compound & symmetry & case & method & remark & result \\
\hline
BaSb2B2O7 & R32 & - & vdW-DF-cx & - & calculated widest gap near the Fermi level 2.560 eV; calculated gap between filled and empty levels 2.560 eV \\
Hf$_{2}$RuRh(1 1 0) surface & Fm$\bar{3}$m & slab thickness = 6.8 Å & BEEF-vdW & - & calculated band gap 0.00 eV \\
Sc$_{2}$SiSe(0 0 1) surface & Cmcm & slab thickness = 7.4 Å & mBEEF & - & work function 3.55 eV \\
TaO$_{2}$I & Cmcm & two-dimensional crystal, 1-layer & HSE06+D3 & - & calculated band gap 1.56 eV \\
SnZnSeTe & P6$_{3}$mc & two-dimensional crystal, 1-layer & rVV10 & doubtful & ionization potential 6.17 eV \\
Pb3Cd3S4Se2 & Cm & Al substituting for Cd (next to 4 S), 1 in 9 & HSE06 & - & calculated widest gap near the Fermi level 1.462 eV; calculated gap between filled and empty levels 0.000 eV \\
KTlCdSnTe$_{4}$ & I222 & - & GGA-PBEsol & - & volume 31.9 Å³ per atom \\
Zn$_{2}$SiF$_{8}$(0 1 0) surface & C2/m & slab thickness = 9.7 Å & AM05 & - & calculated band gap 3.74 eV \\
Ti$_{3}$C$_{2}$O(0 1 0) surface & C2/m & slab thickness = 13.6 Å & HISS & - & calculated band gap 0.00 eV \\
MnPtAl(11$\bar{2}$0) surface & P6$_{3}$/mmc & slab thickness = 4.3 Å & GGA-PBEsol & - & mean distance to the nearest neighbour 2.572 Å; distance between the film's outermost nuclei 2.436 Å; shortest distance between two atoms 2.537 Å \\
MnNiSTe & R3m & two-dimensional crystal, 1-layer & MACE-MPA-0 (machine-learned potential) & doubtful: it includes the strain energy of another functional's geometry & formation energy -0.37 eV per atom \\
Ti$_{3}$TaW$_{4}$(1 0 0) surface & Cmm2 & slab thickness = 4.7 Å & HISS & doubtful: it includes the strain energy of another functional's geometry & surface energy 3.08 J/m² \\
ZrTiSn(1 0 1) surface & P4/nmm & slab thickness = 10.6 Å & GGA-PBEsol & - & work function 3.02 eV \\
CaZnSn & F-43m & (110) surface, 9.3 Å film & r²SCAN+D3(BJ)-ATM & - & surface energy 0.98 J/m² \\
GeS$_{2}$ & P4$_{2}$/nmc & substitutional Te on the S site (Te$_{\mathrm{S}}$), 1 out of 16 & r²SCAN+D3(BJ) & - & lattice constant a 3.507 Å; lattice constant c 11.21 Å; mean distance from the doped site to its 2 nearest neighbours 2.543 Å; change in volume per atom 3.611 % \\
Ga$_{7}$AlP$_{4}$As$_{4}$ & R3m & - & r²SCAN & - & formation energy -0.50 eV per atom \\
PrLi$_3$Sb$_2$ & P-3m1 & (10-10) slab, 3.9 Å slab & GGA-PBEsol & - & work function 3.08 eV \\
MgScGa & Pnma & - & GGA-PBEsol & - & volume 19.6 Å³ per atom \\
Sc$_{2}$Pd$_{4}$ZnIn & R$\bar{3}$m & substitutional Hf on the Sc site (Hf$_{\mathrm{Sc}}$), 1 out of 8 & r²SCAN & - & substitution energy 0.49 eV \\
Y5SnSe4 & I4/m & - & GGA-PBEsol & - & density of states within about 0.2 eV of the Fermi level 0.418 states/eV per atom; shear modulus (Hill average) 41.87 GPa; Young's modulus (Hill average) 106.6 GPa; elastic constant C11 171.3 GPa; elastic constant C12 43.59 GPa; elastic constant C13 18.25 GPa \\
LiCaGaN$_{2}$ & P2$_{1}$/c & substitutional As on the N site (As$_{\mathrm{N}}$) (site 2 of 2), 1 out of 16 & PET-OMat-S (machine-learned potential) & - & substitution energy 2.02 eV \\
AuCuIn & - & thin film exposing the (001) face, approximately 14 Å thick, indexed in the ordered unit cell, with Al on the outermost In sites & HISS & - & calculated band gap 0.00 eV \\
Be2GeSiP4 & I-4 & - & SCAN & - & volume 17.1 Å³ per atom \\
Pd$_{12}$CuSn$_{3}$ & P4/mmm & substitutional Ga on the Sn site (Ga$_{\mathrm{Sn}}$) (site 1 of 2), 1 out of 6 & r²SCAN+SOC & - & density of states within about 0.4 eV of the Fermi level 0.690 states/eV per atom \\
FeCo$_{3}$Sn$_{4}$ & Im$\bar{3}$m & - & GGA-PBEsol & - & density 9.808 g/cm³; mean distance to the nearest neighbour 2.689 Å; lattice constant a 6.211 Å; mean distance from Co to its 8 nearest neighbours 2.689 Å; mean distance from Fe to its 8 nearest neighbours 2.689 Å \\
YSc5S6 & C2/m & (010) surface, 11.0 Å film & GGA-PBEsol & - & work function 3.10 eV \\
Li3CuCl4 & R3m & Te substituting for Cl (site 4 of 4), 1 in 16 & HSE06 & doubtful: it includes the strain energy of another functional's geometry & substitution energy 3.63 eV \\
Ti$_{2}$RuNiGe$_{2}$ & Pmn2$_{1}$ & - & vdW-DF2 & - & density of states within about 0.4 eV of the Fermi level 0.697 states/eV per atom \\
NbMo2Se2Te4 & P3m1 & neutral Te vacancy (site 3 of 4), 36-atom cell & mBEEF & doubtful: the cells may differ in a second way, such as a distortion that only some of them made, so their differences needn't come from the stated change & density of states within about 0.4 eV of the Fermi level 0.422 states/eV per atom \\
Mn4Ir7Ge6 & Im-3m & Fe substituting for Mn, 1 in 8 & HISS & not the ground state & density of states within about 0.4 eV of the Fermi level 0.208 states/eV per atom; spin polarisation near the Fermi level 60.26 %; net spin moment of the cell 39.01 μB; largest spin moment on one atom 4.538 μB \\
Zn$_{4}$Sn$_{2}$SiGeN$_{8}$ & Pm & - & mBJ & - & median energy of the optical transitions 8.369 eV \\
orthorhombic Cd$_{2}$SnO$_{4}$ & - & substitutional P on the O site (P$_{\mathrm{O}}$) (5-fold site), 1 out of 16 & HSE06 & doubtful & net spin moment of the cell 0.333 μB; largest spin moment on one atom 0.089 μB \\